Formula & Space group & Case & Method & Remark & Result & expt. \\
\hline
Ni2Si & Pnma & (011) surface, outer planes as cut: Si2/Ni2/Ni2/Ni2 at depths of 0.0/0.2/1.0/1.4 Å, axes: 5.0 × 3.7 × 7.0 Å & rev-vdW-DF2 & not checked against measurements & work function φ 4.98 eV & Ni2Si (Pnma): work function 4.94 eV \\
hydroxylated ($\bar{1}$11) surface of monoclinic HfO$_2$ with 2.3 terminal and 2.3 bridging OH groups per nm² & - & surface Hf atom (bonded to 6 O, and to O of the adsorbate; 1.5 Å below the adsorbate-free surface's top heavy atom) beside intact adsorbed AlMe2(OiPr), surface coverage 0.76 nm⁻² & r2SCAN+rVV10 & - & distance from Hf to its nearest bonded O neighbour 2.04 Å; length of the longest hafnium–oxygen bond 2.24 Å; length of the Hf-O bond to the adsorbed species 2.15 Å & - \\
reaction Al(Cp)* → Al* + (Cp)* on Al/Ir-terminated IrAl(110) & - & - & harmonic transition-state theory on r2SCAN+rVV10//rev-vdW-DF2 & the same calculation in rev-vdW-DF2 missed its lab check on barriers & log10 of the forward rate constant in s⁻¹ at 200 °C -1.6; log10 of the forward rate constant in s⁻¹ at 300 °C 0.7; log10 of the forward rate constant in s⁻¹ at 400 °C 2.4; log10(k$_{rev}$/s⁻¹) at 300 °C, per site at unit coverages 6.5; log10 of the reactive sticking probability at 300 °C 0.0 & - \\
conversion of adsorbed CHC and adsorbed oxygen into adsorbed C2 and adsorbed OH on Pt(111) & - & - & rev-vdW-DF2 & not checked against measurements & ΔE$_{rxn}$ (species adsorbed separately) 0.86 eV & - \\
HF$_2$⁻ attack on an In(OH)$_2$(H$_2$O)-OIn(OH)$_2$(H$_2$O) cluster representing In$_2$O$_3$ with In–O bond rupture in aqueous medium & - & with 3 extra explicit water molecules and 1 M etchant, route where the new group first attaches to the metal & ωB97M-V/C-PCM//B3LYP-D4 & this method missed its lab check; includes the metal's uptake of water; the metal may hold too few waters; forms with a further bridge, which can be much lower, were left out & ΔG(separated reactants → reactant complex) at 25 °C -32.7 kJ mol⁻¹; Gibbs free energy of the first transition state (In-F bond formation) relative to the separated reactants at 25 °C -31.1 kJ mol⁻¹; Gibbs free energy of the first intermediate (bond intact, new non-water ligand on the metal) relative to the separated reactants at 25 °C -86.9 kJ mol⁻¹; ΔG(separated reactants → transition state 2) for forming the In–F bond at 25 °C -67.2 kJ mol⁻¹; Gibbs energy of the 2nd intermediate with respect to the infinitely separated reactants at 25 °C (bond retained, new group other than water coordinated to the metal) -120.9 kJ mol⁻¹; ΔG(separated reactants → In-O cleavage TS3) at 25 °C -82.0 kJ mol⁻¹ & - \\
clean TiN(100) slab & - & surface Ti atom (bonded to 5 N, and to S of the adsorbate; 0.1 Å below the adsorbate-free surface's top heavy atom) beside intact adsorbed MeSH, surface coverage 0.86 nm⁻² & r2SCAN ΔSCF on r2SCAN+rVV10 geometries & its lab check passed, but had no case like this & Ti 2p3/2 CLS relative to the substrate component 0.07 eV; Ti 2p3/2 CLS in the initial-state approximation, relative to the substrate peak 0.14 eV; final-state term of ΔE$_B$(Ti 2p3/2) relative to the substrate peak -0.07 eV & - \\
Mo segregated at the Σ5 (210)[001] symmetric tilt grain boundary in fcc Ir & - & 1 solute atom per 0.83 nm² & r²SCAN & only its sign was checked against measurements; the fracture surfaces are metastable & solute-induced change in the work of separation per solute atom in the Rice-Wang model, lowest-energy site on either fracture surface (negative = embrittling) -0.10 eV; Δ(2γ_int), solute at its most stable site on either fracture surface -0.02 J/m2 & - \\
clean (0001) surface of ruthenium & - & reaction Hf(NMe2)4 → Hf(NMe2)3* + NMe2* (Hf(NMe2)4 = tetrakis(dimethylamido)hafnium) at a full inhibitor layer of 1,2,4-triazole (bound by triazole → C2H3N3*; 3.8 per nm²), less one molecule per cell,, 1.57 nm² supercell, gas pressure 10 Pa & transition-state theory on optB88-vdW//r2SCAN+rVV10 & not checked against measurements; from a constrained structure, not a true saddle; the inhibitors move aside, over an unknown barrier; the product can fall back, so it assumes a further step that takes 1 s; the rate leaves out the wait in a deeper state, so may be far too fast; the top may be a constrained point on the way into the layer; with estimated vibrations & log10(r$_{net}$ / s⁻¹) per site at 150 °C, competing reactions neglected 0.4; log10(r$_{net}$ / s⁻¹) per site at 250 °C, competing reactions neglected -3.5; log10(r$_{net}$ / s⁻¹) per site at 350 °C, competing reactions neglected -6.1 & - \\
Ge & - & tungsten interstitial (W$_{i}$) & HSE06 & this charge state isn't settled & distance between W and its nearest neighbor Ge in the +2 charge state 2.48 Å & - \\
non-crystalline InGaZnO$_4$ formed by cooling at 3 kelvin per picosecond & - & O atom (bonded to 1 In, 1 Ga and 2 Zn; 2.57 Å from the defect) at interstitial H (charge +1; as a hydroxyl; nearest metals In at 2.3 Å, Zn at 2.4 Å, Zn at 2.4 Å, Ga at 2.7 Å and In at 2.8 Å) & r²SCAN & such values missed their lab check; a learned potential made the glass; includes a lasting rearrangement of the glass & C_Q (e²qQ/h) of ¹⁷O -3.22 MHz; quadrupole asymmetry parameter η 0.49 & - \\
pristine rhodium (111) substrate & - & Mo atom (in Cl4Mo; bonded to 4 Cl, and to 3 Rh of the surface) of the adsorbed product of the step MoCl5 → MoCl4* + Cl*, surface coverage 1.01 nm⁻² & r2SCAN on r2SCAN+rVV10 geometries & the product may have lower forms & ground-state q$_{Bader}$(Mo) 1.39 e; m$_{spin}$ at the Mo site (ground state) 1.18 μ_B & - \\
Al in place of one Cu atom in the top plane of the Cu(100) surface & - & - & BEEF-vdW on rescaled rev-vdW-DF2 geometries & the same calculation in rev-vdW-DF2 missed its lab check on pure metals & E$_{sub}$ (Al replacing Cu, solid Al and Cu as references) -0.52 eV; segregation energy E$_{seg}$ with respect to the same type of site at a depth of 5.4 Å (negative if this site is favoured) 0.17 eV & - \\
Si & Fd$\bar{3}$m & Ge replacing Si at the 90° Lomer dislocation, Burgers vector 1/2⟨110⟩, line along ⟨110⟩, glide plane (001), core structure: 5/7 ring, one defect per 15.4 Å of line & r²SCAN & the crystal between the cell's cores is strongly sheared & Ge nearest-neighbour distance at the dislocation core (q = 0) 2.46 Å; Löwdin charge on Ge at the dislocation core in charge state 0 -0.06 e; separation between the most favourable binding site and the centre of the dislocation core in charge state 0 3.1 Å; excess Voronoi volume, in the undecorated dislocation core, of the lowest-energy site for defect charge 0 20.7 % & - \\
amorphous indium gallium oxide with an atomic In:Ga ratio of 1:1 & - & O atom (bonded to 3 In and 1 Ga; 3.26 Å from the defect) at interstitial H (charge -1; as H on metal; nearest metals Ga at 1.6 Å, In at 1.9 Å, Ga at 2.7 Å, In at 2.9 Å and Ga at 3.0 Å) & r²SCAN & such values missed their lab check; a learned potential made the glass; usually not the lowest form at this charge; the sign means little, as η is near 1 & C_Q (e²qQ/h) of ¹⁷O -2.55 MHz; quadrupole asymmetry parameter η 0.95 & - \\
SiCl$_3$CH$_3$* dissociation to CH$_3$* + SiCl$_3$* on TaSi$_2$(10$\bar{1}$2)-Si & - & - & optB88-vdW//rev-vdW-DF2 & the same calculation in rev-vdW-DF2 missed its lab check & E$_a$ from the adsorbed reactant 1.68 eV; transition-state level on the energy profile, with the gas-phase reactant as zero 1.13 eV & - \\
rutile-type TiO$_2$–HfO$_2$ superlattice with (001) interfaces & - & stress-free stack of alternating 2- and 1-cation-plane slabs, P21/c, ideal rutile coordinates with b ≥ a, evaluated for one domain at 0 K and constant strain & r2SCAN+rVV10 with PBEsol's Born charges and ε∞ & this method missed its lab check; the rutile cell can't hold a distortion that may lower it; functionals give different space groups; undoped rutile TiO2 comes out much too soft & mean static dielectric constant ε$_0$ 96.5; out-of-plane static relative permittivity 89.8; zero-frequency relative permittivity along a 94.8; static permittivity ε$_b$ 105; static ε$_r$ along c 89.8 & - \\
gas-phase reaction SiCl3(CH2CH2CH3) + cyclo[OSiH2OSiH2OSiH2OSiH2] → SiCl2(CH2CH2CH3)(OSiH2OSiH2OSiH2OSiH2Cl) & - & second reactant: a molecular model of a siloxane ring of four Si; surface modeled: silica & transition-state theory with Eckart tunneling on PW6B95-D3(BJ)//ωB97X-D3(BJ) & not checked against measurements; part of the path wasn't followed, so the barrier may be higher & log₁₀ of the rate coefficient in cm³ molecule⁻¹ s⁻¹ at 100 °C in the high-pressure limit -31.0; log₁₀ of the rate coefficient in cm³ molecule⁻¹ s⁻¹ at 200 °C in the high-pressure limit -28.0; log₁₀ of the rate coefficient in cm³ molecule⁻¹ s⁻¹ at 300 °C in the high-pressure limit -26.0; log₁₀ of the rate coefficient in cm³ molecule⁻¹ s⁻¹ at 400 °C in the high-pressure limit -24.5 & - \\
La$_2$Sn$_5$ & Cmmm & r2SCAN cell and atomic positions, with b > c > a & PBEsol + Boltzmann transport with a constant mean free path & the same calculation in r2SCAN missed its lab check; so anisotropic that a polycrystal's value can lie far from the mean & 295 K Hall concentration (unsigned, from the mean Hall coefficient) 2.12 ×10²² cm⁻³; Hall mobility per nm of mean free path at 295 K 1.14 cm2/V·s & - \\
hydroxylated α-Al2O3(0001), with 15.3 bridging OH per nm² & - & ordered monolayer of the silanetriol C11H26O3Si (O-H* + R-Si(OH)3 → O-Si(OH)2R* + H2O, R = undecyl), 3.41 molecules per nm², 2 per cell & BEEF-vdW on rev-vdW-DF2 geometries & not checked against measurements; the silanes aren't cross-linked & monolayer formation energy per molecule from the uncoated substrate and the vapor (negative values favorable) -0.68 eV & - \\
a-In–Ga–Zn–O with cation ratio In:Ga:Zn = 10:1:1 & - & O atom (bonded to 4 In; 2.54 Å from the defect) at an O vacancy (charge +2; the missing O was bonded to 3 In and 1 Zn; nearest metals Zn at 2.1 Å, In at 2.2 Å, In at 2.3 Å, In at 2.3 Å and Ga at 3.4 Å) & LAK on r2SCAN geometries & such values missed their lab check; a learned potential made the glass & C_Q (e²qQ/h) of ¹⁷O 3.16 MHz & - \\
low quartz (SiO$_2$) & - & aluminum-magnesium pair (Al$_{Si}$–Mg$_{Si}$), charge -1, C1 symmetry, local vibrational mode: the only one, an asymmetric O-O-Si stretch, in a phonon gap & PBEsol at r2SCAN's lattice & its lab check passed, but had no case like this; may lie within the host's longitudinal optical band & ω$_{harm}$ 896 cm⁻¹ & - \\
gaseous Al(CH2tBu)Cl2 & - & name: dichloro(neopentyl)aluminium & ωB97M-V//ωB97X-D3(BJ) & - & Al-centred 3p character of the orbital holding the additional electron in the structurally relaxed anion 36 %; Al-centred 3s character of the orbital holding the additional electron in the structurally relaxed anion 28 %; Cl-centred 3p character of the orbital holding the additional electron in the structurally relaxed anion 12 %; C-centred 2p character of the orbital holding the additional electron in the structurally relaxed anion 8 %; excess-electron MO fraction outside the free atoms' occupied AO shells (optimized anion) 11 %; √⟨r²⟩ of the excess-electron orbital at the anion's equilibrium structure 2.1 Å & - \\
gas-phase ion-pair formation e⁻ + C5Me5 → C10H14⁺ (SMILES C=C1C(C)=C(C)C(C)=C1C) + H⁻ + e⁻ & - & parent molecule: pentamethylcyclopentadienyl radical & r2SCAN-D4//ωB97X-D3(BJ) & not checked against measurements & thermochemical threshold E$_{th}$(0 K) 8.43 eV & - \\
polycrystalline fluorite NiSi2 interconnect line with no liner & - & aspect ratio 2, 295 K, diffuse walls, grain length = line width & LAK + a Boltzmann-Landauer line model & not checked against measurements; some of the line model's inputs missed their lab checks; the grain boundaries' resistance may not be converged & per-length wire resistance in a 8 nm wide trench 6440 Ω/μm; per-length wire resistance in a 10 nm wide trench 3430 Ω/μm; per-length wire resistance in a 15 nm wide trench 1110 Ω/μm; per-length wire resistance in a 20 nm wide trench 511 Ω/μm; per-length wire resistance in a 50 nm wide trench 48.6 Ω/μm & - \\
Si–O bond cleavage in the silicon oxynitride cluster model Si(NH$_2$)(OH)$_2$-OSiH$_3$ by HF together with H$_3$O⁺ in aqueous solution & - & associative reaction path, 1 M etchant as a preformed complex, 3 added explicit waters & r2SCAN-D4/SMD//B3LYP-D4 & this method missed its lab check & ΔG(separated reactants → reactant complex) at 25 °C -25.3 kJ mol⁻¹; Gibbs free energy of the first transition state (Si-F bond formation) relative to the separated reactants at 25 °C -7.8 kJ mol⁻¹; Gibbs free energy of the intermediate (adduct) relative to the separated reactants at 25 °C -57.8 kJ mol⁻¹; Gibbs free energy of TS2 (Si–O bond cleavage with H transfer) relative to the separated reactants at 25 °C -7.1 kJ mol⁻¹; Gibbs free energy of the product complex relative to the separated reactants at 25 °C -35.6 kJ mol⁻¹ & - \\
the reaction Co(acac)2(g) + SiHCl3(g) → CoSi(s) + 2/3 CH2CCHCCH(g) + 4/3 C2H4(g) + 4 CO(g) + 2 H2(g) + 3 HCl(g) & - & acac: acetylacetonate & ωB97M(2) with measured sublimation enthalpies and rev-vdW-DF2's formation energy of the solid & the same calculation in ωB97M-V missed its lab check & reaction enthalpy at 298 K 8.29 eV & - \\
RuAl & Pm-3m & Co on Ru's site at the antiphase boundary on (112), with a shift of 1/2[11-1], after sliding sideways from the ideal structure & PBEsol on r2SCAN geometries & not checked against measurements; the guest's magnetic state differs between sites; this method finds another magnetic state & segregation energy at the site closest to the fault plane (negative = bound) 0.041 eV & - \\
polar orthorhombic (Pca21) HfO2 with Ce on 6.25% of the cation sites & - & (111) film at +1% biaxial strain, one quasi-random Hf30Ce2O64 cell, uniform polarization reversal with oxygen crossing the cation planes, through Pbcm & r²SCAN & not checked against measurements & energy barrier for polarization reversal 184.4 meV per formula unit; energy of the switched state relative to the initial state, with the dopant sites unchanged -3.1 meV per formula unit; spontaneous polarization P$_s$ (half the switched charge along c) 72.2 μC/cm2 & - \\
ZnO & - & nitrogen-vacancy pair (N$_{O}$–V$_{O}$), lowest formation energy configuration for each q & HSE06 & not checked against measurements & change in defect formation energy at -1.5% volumetric strain under hydrostatic deformation, charge state +2, Fermi level at the VBM 205 meV; change in defect formation energy at +1.5% volumetric strain under hydrostatic deformation, charge state +2, Fermi level at the VBM -207 meV; formation energy at -2% (001) biaxial strain relative to the unstrained crystal, charge state +2, Fermi level at the valence band maximum 293 meV; formation energy at +2% (001) biaxial strain relative to the unstrained crystal, charge state +2, Fermi level at the valence band maximum -378 meV; E$_{form}$(ε = -1%) − E$_{form}$(ε = 0), uniaxial σ ∥ [100], q = +2, E$_F$ = E$_V$, lowest-energy orientation 48 meV; E$_{form}$(ε = +1%) − E$_{form}$(ε = 0), uniaxial σ ∥ [100], q = +2, E$_F$ = E$_V$, lowest-energy orientation -34 meV & - \\
peroxide defect formed by hole self-trapping (charge state +2) in amorphous In-Ga-Zn-O (In:Ga:Zn = 1:2:1) & - & on atoms within a few angstroms of one oxygen site at the valence band top, originally bonded to gallium at 1.78 Å, zinc at 1.96 Å and indium at 2.02 Å & r²SCAN & a learned potential made the glass; not checked against measurements, and a related check on crystals missed; a single hole may be bound too weakly; one site in one model; includes a lasting rearrangement of the glass & effective electron correlation energy (U) -0.35 eV & - \\
the aqueous cleavage of the Si-O bond of Si(CH3)3-OSiH3 (a cluster model of a low-k organosilicate) by HO2⁻ (keeping its O-O bond) & - & 3 further explicit waters, etchant at 1 mol/L, associative path & PBE0-D3(BJ)/SMD//B3LYP-D4 & this method missed its lab check; the change with temperature is unreliable & common logarithm of the transition-state theory (TST) rate per bond per second in 1 molar etchant at 80 °C 1.2 & - \\
NiAl(110)/O-terminated α-quartz SiO$_2$(0001) coincidence interface with Ni substituted on Al sites & - & antisite replacing Al, d = 1.4 Å from the interface plane, antisite density 1/1.74 nm⁻², coincidence cell 15:8, twist 30°, ε(SiO$_2$) = 2.9%, 0.8% & r²SCAN & not checked against measurements; an idealized interface, with no sites tried inside the SiO2; the partner has distorted & energy change on moving the solute from a substitutional site in bulk NiAl to the segregation site -0.03 eV & - \\